HSE06 gives trigonal KScPuBr₆ [P3̄1c, trigonal] a calculated direct band gap of 1.00 eV.
r2SCAN predicts that monoclinic Mg₈PtGa₂ [C2/m, monoclinic] has an atomic volume of 19.6 Å³ per atom.
r2SCAN predicts that tetragonal Pr₂MgNi₂ [P4/mbm, tetragonal] has a Pr 5d partial density of states at the Fermi level per eV per Pr atom of 0.91 and a Ni 3d partial density of states at the Fermi level per eV per Ni atom of 0.39.
r²SCAN+rVV10 gives NH4BF4 [Pnma] a F 2p electron count per atom (filled states) of 5.6 and a DOS-weighted average of E − E_VBM over occupied F 2p states of -1.70 eV.
r2SCAN gives V5Ru6Pt [Immm] a perceptual lightness L* of 84, an a* (CIELAB colour) of 1, a b* (CIELAB color) of -2 and a C* (CIELAB color) of 2.
r²SCAN+rVV10 gives orthorhombic Cs₂Bi₂ZnS₅ [Pnma, orthorhombic] a formation energy of -0.96 eV/atom.
r²SCAN+rVV10 predicts that rhombohedral RbIn₂AcCl₆ [R3, rhombohedral] has an electron effective mass of 1.70 m₀.
HSE06 predicts that orthorhombic Mn₂O₃Br [Pnma, orthorhombic] has a calculated direct band gap of 1.68 eV.
r2SCAN gives tetragonal barium metaniobate [P4/m, tetragonal] an effective mass of electrons in the (001) plane of 16 m₀ and an electron effective mass along c of 0.40 m₀.
r2SCAN predicts that hexagonal TiTaSnC [P6̄m2, hexagonal] has a NN Ti–C separation of 2.14 Å, a NN Ta–C separation of 2.20 Å, a NN Ti–Sn separation of 2.95 Å and a NN Ta–Sn separation of 2.96 Å.
r2SCAN gives orthorhombic YRhCu₄ [Cmmm, orthorhombic] a hyperbolic window width of 0.00 eV and an avg. Im ε_inter for λ from 800 to 2500 nm of 43.
r2SCAN predicts that tetragonal Mn₃NiAl₄ [P4/mmm, tetragonal] has a ρλ along the worst axis of 16.7 ×10⁻¹⁶ Ω m² and a transport spin polarization of -4 %.
r2SCAN gives MgHf3Fe8 [R3m] a Hf 5d electron count per atom (filled states) of 3.3, a band center ε_5d − E_F of occupied Hf states of -2.26 eV, a Fe 3d electron count per atom (filled states) of 6.8 and a band center ε_3d − E_F of occupied Fe states of -2.28 eV.
r2SCAN gives rhombohedral BaMg₂Ag₂Sn₂ [R3̄m, rhombohedral] a perceptual lightness L* of 74, an a* (CIELAB colour) of -1, a b* (CIELAB color) of -4 and a C* (CIELAB color) of 4.
r2SCAN gives orthorhombic Ca₃Ni₃Ga₈ [Immm, orthorhombic] a Ni 3d electron count per atom (filled states) of 8.9, a band center ε_3d − E_F of occupied Ni states of -1.75 eV, a Ga 4s electron count per atom (filled states) of 1.2, a band center ε_4s − E_F of occupied Ga states of -6.61 eV, a Ga 4p electron count per atom (filled states) of 2.4 and a band center ε_4p − E_F of occupied Ga states of -3.14 eV.
HSE06 gives monoclinic scandium tungstate [P2/c, monoclinic] a calculated band-gap energy of 4.86 eV.
HSE06 gives CsK2SrCl5 [Immm] a calculated band-gap energy of 5.90 eV.
r2SCAN gives triclinic BaY₂Si₂O₇F₂ [P1̄, triclinic] a B/G of 1.75, a longitudinal wave speed c_L of 5.98 km s⁻¹, a transverse acoustic velocity of 3.40 km s⁻¹, a Debye sound velocity v_D of 3.78 km s⁻¹, a θ_D of 474 K and a minimum lattice thermal conductivity κ_min of 1.3 W m-1 K-1.
r2SCAN predicts that orthorhombic Na₂ZnRhF₇ [Imma, orthorhombic] has a principal EFG component V_zz at the Zn site of -3.80 ×10²¹ V/m², a (V_xx − V_yy)/V_zz at the Zn site of 0.19, a magnitude of C_Q(Zn) of 11.2 MHz, a position of the highest-frequency peak in the zinc NQR spectrum of 3.34 MHz, a principal EFG component V_zz at the Rh site of -4.75 ×10²¹ V/m² and a (V_xx − V_yy)/V_zz at the Rh site of 0.25.
r2SCAN gives tetragonal ZrNb₂Si₂ [P4/mbm, tetragonal] a ρλ along the worst axis of 35.8 ×10⁻¹⁶ Ω m².
r²SCAN+rVV10 gives MgGaTe3 [P21/m] an avg. Im ε_inter for λ from 800 to 2500 nm of 1.0.
r2SCAN predicts that orthorhombic Lu₂PtSi [Amm2, orthorhombic] has a DOS(E_F) of 0.57 per eV per atom.
r2SCAN gives Al2SnS4 [Cccm] a formation energy relative to the convex hull of 38 meV per atom, a cohesive energy E_c of 4.19 eV/atom, a mass per unit volume of 3.14 g/cm3 and a heat of formation with spin-orbit effects included of -1.004 eV/atom.
r²SCAN shifted to the HSE06 gap gives triclinic Rb₄HfO₄ [P1̄, triclinic] a refractive index at 589 nm for light polarized at 9° to b of 1.69, a refractive index at 21° from [001] at a wavelength of 589 nm of 1.70 and a refractive index at 589 nm in a direction 24° from the a axis of 1.70.